First-principles data

* CaRuIrP2 [P3_221, No. 154]: DFT (r2SCAN) volume-specific absorption cross-section σ_abs/V of a small sphere in H₂O (400–700 nm) 12 μm²/μm³, volume-specific absorption cross-section σ_abs/V of a small sphere in H₂O (700–1350 nm) 4.4 μm²/μm³
* Ag4Au5In [P4/mmm, No. 123]: DFT (r2SCAN) In-site Vzz -4.58 ×10²¹ V/m², ηQ(In) 0.00, magnitude of CQ(In) 85.4 MHz, highest nuclear quadrupole resonance frequency of indium 14.2 MHz
* ZnPdCl6 [P-31c, No. 163]: r2SCAN+rVV10 E_hull 0.0 meV atom⁻¹, cohesive energy of the solid 2.68 eV per atom, ρ 3.56 g/cm3
* ErZrSb [I4/mmm, No. 139]: DFT (r2SCAN) volume-specific absorption cross-section σ_abs/V of a small sphere in H₂O (400–700 nm) 16 μm²/μm³, volume-specific absorption cross-section σ_abs/V of a small sphere in H₂O (700–1350 nm) 8.0 μm²/μm³
* FeVO4 [Pnc2]: r2SCAN+U magnetic moment 0.00 μB per atom
* K2Np2Se5 [Cmce, No. 64]: r2SCAN+rVV10 mean K Bader volume 21.6 Å³, mean Np Bader volume 19.8 Å³, mean Se Bader volume 33.2 Å³
* RhAuZn4 [Immm, No. 71]: DFT (r2SCAN) volume-specific absorption cross-section σ_abs/V of a small sphere in H₂O (400–700 nm) 17 μm²/μm³, volume-specific absorption cross-section σ_abs/V of a small sphere in H₂O (700–1350 nm) 5.1 μm²/μm³
* C24H30B2N2O2 [P-1]: DFT (r2SCAN) non-SOC r2SCAN band gap 1.73 eV
* BaCo8P4 [I4/m, No. 87]: DFT (r2SCAN) stiffness coefficient c16 25.4 GPa
* Au8AlSn2 [C2/m, No. 12]: DFT (r2SCAN) Al-site Vzz -1.57 ×10²¹ V/m², ηQ(Al) 0.79, magnitude of CQ(Al) 5.57 MHz, highest nuclear quadrupole resonance frequency of aluminum 1.52 MHz, Sn-site Vzz 7.84 ×10²¹ V/m², ηQ(Sn) 0.22
* Gd5O4(SeO3)2Br3 [C2/m, No. 12]: DFT (r2SCAN) mean Gd Bader volume 14.9 Å³, mean Se Bader volume 14.9 Å³, mean Br Bader volume 35.4 Å³, mean O Bader volume 13.6 Å³
* TiTaN [P4/mmm, No. 123]: DFT (r2SCAN) spectral reflectance R(λ) at 450 nm 54 %, spectral reflectance R(λ) at 550 nm 50 %, spectral reflectance R(λ) at 633 nm 49 %, spectral reflectance R(λ) at 650 nm 49 %
* NbV2O7 [Pa-3, No. 205]: r2SCAN+U bulk modulus 86 GPa
* BaRh [Pnma, No. 62]: DFT (r2SCAN) plasma energy ħω_p 1.78 eV, RMS Fermi velocity 2.90 ×10⁵ m/s, λ × ρ0 51.7 ×10⁻¹⁶ Ω m², smallest principal plasma frequency 0.71 eV, highest plasma frequency ωp in any direction 2.84 eV, ρλ along the most favorable axis 21.8 ×10⁻¹⁶ Ω m²
* Li4Sn3V5O16 [P1, No. 1]: r2SCAN+U fully spin-polarised energy range at the top of the valence band 2.21 eV, energy separation between the spin-up and spin-down conduction band minima 0.92 eV
* SrCaPdSi3 [Fmmm, No. 69]: DFT (r2SCAN) mean atomic volume 22.1 A^3/atom